First-principles data

With PBE, we obtain for a 2D form of HfSTe (lattice parameters set to ReSTe values) (remark: doubtful) a work function of 3.88 eV.
Calculations on NaLiTaVO6 (#146) ((11-20) biaxial strain, ε = +1.2%) with PBE yield a computed smallest valence-to-conduction band gap at the same k-point of 2.210 eV.
Calculations on cubic double perovskite Sr2CrReO6 ((001) biaxial strain, ε = -0.5%) with PBE (remark: doubtful) yield an average volume per atom of 12.1 Å3/atom.
With WC, we obtain for Zr2AsO (#166) (at 7.5 GPa) a density of states N(E) averaged over approximately EF ± 0.2 eV of 0.531 states/eV per atom and a Fermi velocity averaged over the Fermi surface of 4.640 10⁵ m/s.